Calculated properties

With PBEsol, we obtain for the (112̄0) C₂MoSc surface in P6₃/mmc (7.8 Å thick film) a density of states within about 0.2 eV of the Fermi energy of 0.582 states/eV per atom.
With PBEsol, we obtain for the point defect Mg_Al in AlC₂Zr₃ MAX phase (on 1 of 6 sublattice sites) a density of states within about 0.4 eV of the Fermi energy of 0.381 states/eV per atom.
Calculations on the point defect Ni_C in monoclinic Ag₂CO₃ (on 1 of 6 sublattice sites) with PBEsol yield an energy of substitution of 4.1 eV.
Calculations on Ti2Pt3Pd3 in P63/mmc with optB88-vdW yield a density of states within about 0.4 eV of the Fermi energy of 0.443 states/eV per atom.
Calculations on the point defect Co_W (q = 0) in CoRh₂W in Ama2 (supercell of 32 atoms) with rMS-RPBEl (remark: doubtful) yield a total magnetic moment per cell of 13 μB.
Calculations on Mo₂SnV₃ in Cmmm with mBEEF yield a density of states within about 0.4 eV of the Fermi energy of 0.855 states/eV per atom.
Calculations on the (10-10) surface of Sc4RhInGa2 in R-3m (6.8 Å film) with HSE06 yield a work function φ of 3.5 eV.
In the lab, undoped LiNbO3 (R3c) shows a band gap of 4.19 eV (ultraviolet reflectivity). With WC, we obtain for the point defect Te_Nb in ilmenite-type LiNbO₃ (on 1 of 8 sublattice sites) a calculated largest spacing between adjacent energy levels near the Fermi level of 2.347 eV and a calculated E_LUMO − E_HOMO of 0.124 eV.
With r2SCAN+D3(BJ)-ATM, we obtain for an ultrathin sheet of Pt₄S₅Se₅Zr in Cm (layer number N = 1) a cleavage energy of 0.3 J/m^2.
Calculations on Ba₂BiIrO₆ in P1̄ with PBEsol yield an incompressibility of 136 GPa.
Calculations on the point defect Br_S (site 3 of 7) in Mo₃S₇SeTa in P3m1 (on 1 of 28 sublattice sites) with r2SCAN+D3(BJ) yield an a-axis lattice constant of 3.226 angstrom, a lattice parameter c of 24.89 angstrom, a ⟨d_NN⟩ (dopant site, 3-fold coordination) of 2.663 angstrom and a ΔV/V (per-atom volumes) of 0.627 %.
Calculations on S substituting for I in Bi2Se2ClI in P3m1 (1 in 4) with LDA (VWN) yield a calculated largest spacing between adjacent energy levels near the Fermi level of 0.798 eV and a calculated E_LUMO − E_HOMO of 0.000 eV.
With PBEsol, we obtain for Hf₃N₅Ti₂ in I4/mmm an E_form of -1.9 eV per atom.
Calculations on a neutral Sr vacancy (site 2 of 2) in Sr2Au3Ag in Cm (24-atom cell, from the pure elements) with optPBE-vdW (remark: doubtful: it includes the strain energy of another functional's geometry) yield a defect formation enthalpy ΔH_f of 2.8 eV.
With PBEsol, we obtain for the point defect Fe_Cr in tetragonal BCr₂ (on 1 of 16 sublattice sites) a density of states within about 0.4 eV of the Fermi energy of 0.823 states/eV per atom.
With r2SCAN+rVV10, we obtain for the (110) Ir₄NiY₅ surface in P4/mmm (7.1 Å thick film) a work function φ of 3.8 eV.